In experiments on bulk AlAs (F-43m), the smallest direct gap is 3.02 eV (298 K, at zone centre). Within HSE06@PBE, a (10-10)-oriented surface of WZ AlAs (10.5 Å thick layer) is found to have a calculated min. direct gap of 2.411 eV.
A (110) thin film of CdS (~10 Å thick) was studied in LAK, where its valence band maximum below the vacuum level equals 6.35 eV.
Cd6SnSb (P4/mmm) was studied in DFT (r2SCAN) (remark: doubtful), where its cell length a equals 5.647 Å and its unit-cell parameter c equals 6.120 Å.
Na<sub>2</sub>Au (I4/mcm) was studied in DFT-PBE, where its formation energy equals -0.28 eV per atom.
A (11-20)-oriented surface of Cd<sub>2</sub>ZnTe<sub>3</sub> (P3m1) (9.0 Å thick layer) was studied in hybrid DFT (HSE06), where its electron affinity (EA) equals 3.37 eV.
A (110)-oriented surface of chalcopyrite CdGeAs<sub>2</sub> (I-42d) (8.4 Å thick layer) was studied in DFT (LDA), where its valence band maximum below the vacuum level equals 5.16 eV.
HfTiNbN<sub>3</sub> (I4mm) was studied in PET-OMat-S (machine-learned potential), where its single-crystal elastic constant C44 equals 71.16 GPa, its Poisson's ratio from the Hill-averaged bulk and shear moduli equals 0.301, its polycrystalline longitudinal sound velocity equals 6.759 km/s, its transverse sound velocity v<sub>t</sub> of the polycrystalline aggregate equals 3.606 km/s and its Debye temperature Θ<sub>D</sub> from the average sound velocity equals 540.6 K.
A chlorine-on-sulfur substitution in Sb<sub>2</sub>STe<sub>2</sub> (R3m) (substituted fraction x = 1/7) was studied in PBE+D3 (remark: doubtful: it includes the strain energy of another functional's geometry), where its substitution energy E<sub>sub</sub> equals -0.39 eV.